Simulation summary

[optB86b-vdW] Al₂Mn₂Ba (I4/mmm) (remark: doubtful: it includes the strain energy of another functional's geometry): ΔHf = 0.20 eV atom⁻¹
[PET-OMat-S (machine-learned potential)] RuZrSi (P6̄2m): ΔHf = -0.93 eV atom⁻¹
[MACE-MPA-0 (machine-learned potential)] Ba3P2O2S6 (P-3m1): ΔHf = -1.68 eV atom⁻¹
[rev-vdW-DF2] SrIn₂O₄ (strontium indate) (C2/m) (remark: doubtful: it relaxed to a cell whose proportions differ from the given one's by over 8%): ΔHf = -2.00 eV atom⁻¹
[SCAN+rVV10] Sn₂Tl₄La₃ (C2/m) (remark: doubtful: it includes the strain energy of another functional's geometry): ΔHf = -0.69 eV atom⁻¹
[PET-OMat-S (machine-learned potential)] Pd₆MnHf (P4/mmm): ΔHf = -0.58 eV atom⁻¹
[RPA@r2SCAN] RhLaH₆ (R3̄m): ΔHf = -0.42 eV atom⁻¹
[r2SCAN] V₂Ta₂NiCo₆ (P3m1): ΔHf = 0.03 eV atom⁻¹